Simulation summary

The etch step (*O)2SiF2 + COF2(g) → (*O)SiF3 + *OCOF (COF2 breaking the Si-O back bond; once the site has reacted with 1 HF) on α-cristobalite SiO2(101) with 4.9 F per nm² (1.63 nm² cell) was studied in rev-vdW-DF2//r2SCAN+rVV10 (remark: not checked against measurements), where its reactant adsorption energy (negative if bound) equals -0.22 eV, its ΔE (separated reactants → product) equals -0.12 eV and its reaction energy ΔE at the best site identified (product minus isolated reactants) equals -0.38 eV.
Within r2SCAN+rVV10, the etch step (*Si)2(*SiCl)SiCl + HCl(g) → (*Si)(*SiCl)SiCl2 + *SiH (HCl breaking the Si-Si back bond) on Si(100)-(2×1):Cl with one Cl on each dimer atom (periodic surface cell, 1.18 nm² in area) (remark: not checked against measurements) is found to have an adsorption energy before reaction (negative if bound) of -0.16 eV and a ΔE_rxn (separated reactants → product) of 0.13 eV.